DFT results

| Formula | Symmetry | System | Method | Remark | Result |
|---|---|---|---|---|---|
| a 6-layer stack of MoSe2 in AbA BcB AbA BcB AbA BcB stacking | - | sites lettered from the bottom, anions in capitals | DFT (LDA) | not checked against measurements | calculated band gap 0.80 eV |
| gaseous Se(OEt) | - | name: ethoxoselenium | ωB97X-D3(BJ) | - | Hirshfeld charge on the Se atom 0.06 e; Hirshfeld charge on the ethoxo ligand -0.06 e; Hirshfeld spin population on the Se atom 0.80; Hirshfeld spin population on the ethoxo ligand 0.19 |
| hydroxylated (-111) face of monoclinic-phase HfO2 bearing 2.3 terminal and 2.3 bridging OH groups per square nanometer | - | surface Hf atom (bonded to 6 O, and to F of the adsorbate; 1.9 Å below the adsorbate-free surface's top heavy atom) beside intact adsorbed SF6, coverage 0.76 per nm² | HSE06 ΔSCF on r²SCAN+rVV10 geometries | its lab check passed, but had no case like this; its calibration, in a metal, may not carry over; less sure for a transition metal in a compound | core-level Hf 4f7/2 binding energy (from the vacuum level of the adsorbate-free surface, calibrated to one measured line) 21.23 eV |
| wurtzite-structure AlN with an overall cation-site Y fraction of 25% and the dopants placed only in every other basal plane | - | stress-free, Al36Y12N48 cell, single domain | DFT-PBEsol | not checked against measurements | piezoelectric constant e33 1.55 C/m²; piezoelectric constant e31 -0.54 C/m²; piezoelectric constant e15 -0.49 C/m²; piezoelectric constant e31,f of a clamped film -1.24 C/m² |
| Mn substituting for Al at the Σ3 (111)[1-10] symmetric tilt grain boundary in CsCl-type NiAl | - | 3.52 solute atoms per nm² | DFT (LDA) | - | magnetic moment of the Mn solute 3.34 μB |
| isolated neutral Na–Na atom pair | - | lowest electronic state found | scalar-relativistic r²SCAN | - | highest occupied orbital energy (0.8 Å apart) -4.44 eV; highest occupied orbital energy (0.9 Å apart) -3.98 eV; highest occupied orbital energy (1 Å apart) -3.90 eV; highest occupied orbital energy (1.1 Å apart) -3.85 eV; highest occupied orbital energy (1.2 Å apart) -3.80 eV; highest occupied orbital energy (1.3 Å apart) -3.76 eV |
| aqueous [Ga(NH2OH)(OH)(H2O)4]²⁺ | - | octahedral, singlet, ligand bound by 1 O on N, protonated at amine N; ligand, in any protonation state: hydroxylamine | B3LYP-D4/C-PCM with no outer waters | - | bond length from Ga to the ligand's O on N 1.953 Å; bond length from Ga to hydroxide 1.874 Å; shortest bond length from Ga to water 2.047 Å; longest bond length from Ga to water 2.068 Å |
| removal of one neutral chlorine atom from SiOCl(OH)⁺ in vacuum to leave SiO(OH)⁺ | - | - | ωB97M-V//ωB97X-D3(BJ) | not checked against measurements | dissociation energy at 0 K 3.14 eV |
| gas-phase dissociative electron attachment e⁻ + ZnH(NHtBu) → ZnH + NHtBu⁻ | - | - | B2GP-PLYP-D3(BJ)//ωB97X-D3(BJ) | not checked against measurements | thermochemical threshold energy at 0 K 2.67 eV |
| tetragonal (P42/nmc) Hf0.5Zr0.5O2 with Te on 6.25% of the cation sites | - | stress-free, one quasi-random Hf15Zr15Te2O64 cell | HSE06 on r²SCAN+rVV10 geometries | not checked against measurements | highest filled level relative to the polar Pca21 phase's (aligned at the anions) -0.09 eV; lowest empty level relative to the polar Pca21 phase's (aligned at the anions) 0.08 eV |
| gas-phase reaction AsEt3 + H2O → AsEt2(OH) + C2H6 | - | - | ωB97M(2)//PBE0-D3(BJ) | not checked against measurements | reaction enthalpy at 298 K -24.9 kJ/mol |
| ScAuAl | P-62c, hexagonal | r2SCAN structure | r²SCAN + Boltzmann transport with a constant mean free path | not checked against measurements | transverse orbital magnetoresistance Δρ/ρ (averaged over three axes, with field times mean free path at 100 T nm) 3.2 %; transverse orbital magnetoresistance Δρ/ρ (averaged over three axes, with field times mean free path at 1000 T nm) 40 %; longitudinal orbital magnetoresistance Δρ/ρ (averaged over three axes, with field times mean free path at 100 T nm) 0.89 %; longitudinal orbital magnetoresistance Δρ/ρ (averaged over three axes, with field times mean free path at 1000 T nm) 8.3 % |
| bare (110) face of tungsten | - | tetraisopropoxohafnium adsorbed on a full inhibitor layer of aniline (bound by aniline → C6H6N* + ½ H2; 2.0 per nm²), 1.48 nm² cell | transition-state theory on r²SCAN+rVV10 | not checked against measurements; with estimated vibrations | Arrhenius activation energy of molecular desorption (250 °C) 2.19 eV; log10 of the prefactor of molecular desorption in s⁻¹ (250 °C) 23.3; log10 of the rate constant of molecular desorption in s⁻¹ (150 °C) -2.8; log10 of the rate constant of molecular desorption in s⁻¹ (250 °C) 2.2; log10 of the rate constant of molecular desorption in s⁻¹ (350 °C) 5.6 |
| La(iPrCp)3 adsorbed on bare Cu(111) | - | coverage 0.67 per nm², intact | r²SCAN+rVV10 | - | net Bader charge on the adsorbate 0.02 e; work function change on adsorption -1.16 eV |
| gaseous TaH2Cl3 | - | name: trichlorodihydridotantalum | ωB97X-D3(BJ) | - | zero-point energy 0.522 eV; lowest harmonic wavenumber 95 cm-1; highest harmonic wavenumber 1990 cm-1 |
| h-BN | P63/mmc | As on B's site | DD-RSH-CAM | a charge may not be stable | zero phonon line (electron capture at charge +1) 5.14 eV; relaxation energy (electron capture at charge +1) 0.94 eV; mean phonon energy (electron capture at charge +1) 94 meV; lower bound on the Huang Rhys factor (electron capture at charge +1) 10.0; classical barrier to nonradiative capture (electron capture at charge +1) 4.69 eV; emission peak if radiative (electron capture at charge +1) 4.20 eV |
| a rearranged form of bare β-Si3N4(0001), after replacing 2.0 N per nm² by 3 F each | - | 1.50 nm² cell | r²SCAN+rVV10 | a rebuilt layer, which a real surface needn't reach | mean Bader charge before the modification (surface Si bonded to 1 F of the added atoms) 3.09 e; mean Bader charge after the modification (surface Si bonded to 1 F of the added atoms) 3.26 e; mean length of the intact back bonds to N before the modification (surface Si bonded to 1 F of the added atoms) 1.771 Å; mean length of the intact back bonds to N after the modification (surface Si bonded to 1 F of the added atoms) 1.724 Å |
| surface reaction cyclo[CCCH2CH2CCCH2CH2](ads) → cyclo[CCCH2CH2CCCH2CH](ads) + H(ads) on Ir(211) | - | - | rev-vdW-DF2 | this method missed its lab check | activation barrier from the adsorbed reactant 0.57 eV |
| amorphous oxide with a metal composition of In:Ga:Zn = 3:1:2 | - | O atom (neighbours Ga at 1.84 Å (which has 4 O), Ga at 1.87 Å (4 O), Ga at 2.04 Å (5 O); H at 2.11 Å; 2.11 Å from the defect) at interstitial H (charge -1; as H on metal; nearest metals In at 1.7 Å, Ga at 1.9 Å, Zn at 2.9 Å, Ga at 3.0 Å and Ga at 3.2 Å) | LAK ΔSCF on r²SCAN geometries | not checked against measurements; a learned potential made the glass; usually not the lowest form at this charge; without the cell's charged background, about 0.2 eV higher per unit of positive charge | core-level O 1s binding-energy shift (relative to its element's mean in the defect-free film) -0.09 eV |
| As DB (backed by 2 Ga) near the Al2O3/GaAs(001) interface (As-terminated GaAs) | - | 0.7 Å into the GaAs from interface 1, the upper As-terminated (001) face of GaAs against Al2O3, total charge 0, reaction: among the atoms of As• + H2O, a step that breaks O-H and forms As-H and Al-O | RPBE | one path at one site in one model; a more direct path may be much lower; not checked against measurements | energy of the transition state relative to the neutral dangling bond alone and H2O in the gas 0.54 eV |
| wurtzite GaN | P63mc | interstitial H next to interstitial N, charge +1, spin 1/2, about C1 symmetry, nucleus: Ga with 4 N at 1.89 to 1.97 Å, 2.74 Å from the atom with the most spin | DFT-HSE06 | the isotropic part lacks core polarization | isotropic ⁶⁹Ga hyperfine coupling a 77.0 MHz; axial ⁶⁹Ga hyperfine coupling b (A∥ = a + 2b) 15.9 MHz |
| gaseous WI2 | - | name: tungsten diiodide | B2GP-PLYP-D3(BJ)//ωB97X-D3(BJ) | not checked against measurements; probably a little low, as the bonds to iodine come out too short | vertical electron affinity 1.81 eV; anion vertical detachment energy 2.24 eV |
| wurtzite aluminium nitride | - | O(N) defect, charge 0, spin 1/2, about Cs symmetry, nucleus: Al with 4 N at 1.89 to 1.92 Å, 2.95 Å from the atom with the most spin | DD-PBE0 on HSE06 geometries | this charge is never the stable one; the isotropic part lacks core polarization | isotropic ²⁷Al hyperfine coupling a -9.65 MHz; axial ²⁷Al hyperfine coupling b (A∥ = a + 2b) 3.09 MHz |
| reaction SbOF3(g) → SbF3(g) + O(g) | - | - | ωB97M-V//ωB97X-D3(BJ) | not checked against measurements; unsure, as CCSD(T) disagrees | bond dissociation energy at 0 K 1.77 eV |
| thermal ALD of Al3Sc on Al/Sc-terminated Al3Sc(111) from ScCp2Cl, then Al(N(CH3)2)3, then H2 | - | doses: 10 Pa for 2 s then 100 Pa for 10 s then 100 Pa for 10 s, with 5 s purges | a mean-field microkinetic model on optB88-vdW//rev-vdW-DF2 (worse than guessing on published processes) | this model missed its lab check; the model has no sink for the precursor's carbon, so any that stays limits growth; saturation is unsure, as dense layers rebuild the surface; no growth of Al3Sc, with solid ScN favoured; that may be false, as this functional puts deposition too far uphill; not yet steady | net Al growth per cycle (300 °C) 0.0050 atoms/nm²; net Sc growth per cycle (300 °C) 0.011 atoms/nm²; net Al growth per cycle (400 °C) 0.00 atoms/nm²; net Sc growth per cycle (400 °C) 0.021 atoms/nm² |
| thermal ABC-type ALD of MoSi2 (A = MoCl5, B = Si2Cl6, C = H2) on Si-terminated tetragonal MoSi2(112) | - | doses: 10 Pa for 2 s then 100 Pa for 10 s then 100 Pa for 10 s, with 5 s purges | a mean-field microkinetic model on RPBE//rev-vdW-DF2 (worse than guessing on published processes) | this model missed its lab check; some by-products' volatility is assumed; saturation is unsure, as dense layers rebuild the surface; etching; that may be false, as this functional puts deposition too far uphill; the amount may depend on the film's assumed reach | net Mo growth per cycle (200 °C) -4.6 atoms/nm²; net Si growth per cycle (200 °C) -9.3 atoms/nm²; net Mo growth per cycle (300 °C) -5.0 atoms/nm²; net Si growth per cycle (300 °C) -10 atoms/nm²; net Mo growth per cycle (400 °C) -5.0 atoms/nm²; net Si growth per cycle (400 °C) -10 atoms/nm² |
| the gas-phase reaction WH2Cp2 → WH2Cp + Cp | - | - | a collision-limit estimate on ωB97M(2)//PBE0-D3(BJ) with Lindemann falloff | not checked against measurements; far from the other functionals; a ground state's spin is unsure; the products need a change of spin | log10 of an upper bound on the rate constant in s⁻¹ (300 °C, in 100 Pa of N2) -30.5 |
| Mo(110), with half a layer of O in threefold hollows (2×1) | - | C atom (in C11H13Hf; bonded to H, 2 C and Hf; one of 10 alike) of reacted HfCp2Me2 (split into C11H13Hf (on O) and CH3 (on Mo)), coverage 0.89 per nm² | r²SCAN ΔSCF on r²SCAN+rVV10 geometries | its lab check passed, but had no case like this; other products may be lower | core-level C 1s binding energy (from the Fermi level, calibrated to one measured line) 284.60 eV |
| otherwise Cl-passivated Si(001)-(2 × 1) surface | - | reaction SbH3(g) → SbH2* + H* (dissociative adsorption) at the two atoms of one dimer (bare Si and bare Si), 2.36 nm² cell | transition-state theory on r²SCAN+rVV10 | this method missed its lab check on barriers | log10 of the rate constant of crossing the barrier in s⁻¹ (from the adsorbed state, 400 °C) 9.9; log10 of the rate constant of crossing the barrier in s⁻¹ (from the adsorbed state, 600 °C) 10.6; log10 of the rate constant of crossing the barrier in s⁻¹ (from the adsorbed state, 800 °C) 11.0; log10 of the rate constant of crossing the barrier in s⁻¹ (from the adsorbed state, 1000 °C) 11.3 |
| single In atom on Se-deficient freestanding monolayer 1T-HfSe2, with a closest pair of Se atoms removed from the top and bottom surfaces | - | - | HSE06+rVV10 on r²SCAN+rVV10 geometries | the same calculation in r2SCAN+rVV10 missed its lab check; the empty opening is metastable | binding energy (at its deepest site, against the free atom, positive if bound) 2.39 eV; energy relative to an adatom on the pristine sheet (at its deepest site) -0.20 eV |
| In3AlAs4 | P-43m, cubic | Cl(i) defect, an ordered alloy | DFT-HSE06 | - | distance from the Cl atom to its nearest neighbour, Al (charge +1) 2.25 Å |
| amorphous Al2O3 with 7.2 OH/nm² | - | reaction C3H9OSi* + H* → C3H10OSi at a full inhibitor layer of (dimethylamino)trimethylsilane (bound by SiMe3(NMe2) + H* → SiC3H9* + C2H7N; 2.7 per nm²), 1.11 nm² cell | r²SCAN+rVV10 | this method missed its lab check on layers' densities and losses; one patch of a glass that a learned potential made; the slab has a lower form | activation barrier 0.56 eV; reaction energy (to the adsorbed products) 0.43 eV; reaction energy (to the separated products) 1.61 eV; desorption energy of the gaseous product 1.17 eV |